Task: estimate the TASK result for oxygen vacancy near the a-HfO2/a-In2O3 interface (1.0 Å into the amorphous HfO2 from interface 1) (remark: one site in one model; one charge is only metastable; the same calculation in HSE06 missed its lab check).
Answer: (+1/0) charge transition level above the a-In2O3 VBM 2.04 eV